Calculated properties

We ran r²SCAN+rVV10 on the perovskite polymorph of PrScO3 (Pnma phase, no external stress, a ≤ b ≤ c in pseudocubic notation) (remark: not checked against measurements) and found that its mean octahedron–anion–octahedron bond angle is 147.1 degrees and its maximum angular distortion of the unit cell from 90° is 1.9 degrees. We ran PBEsol on the Sr2TiO4 member of the Ruddlesden-Popper homologous series (stress-free I4/mmm crystal, undistorted RP cell directions, a no longer than b) (remark: not checked against measurements) and found that its mean octahedron–anion–octahedron bond angle is 180.0 degrees. We ran r²SCAN+rVV10 on perovskite CaTiO3 with 6 Y for Ca and 6 Al for Ti in 8 formula units (one quasi-random cell, stress-free, space group Pm, pseudocubic axes a ≤ b ≤ c) (remark: not checked against measurements; the perovskite cell's tilts and polarity may come from its cation order) and found that its mean octahedron–anion–octahedron bond angle is 152.9 degrees and its maximum angular distortion of the unit cell from 90° is 1.3 degrees.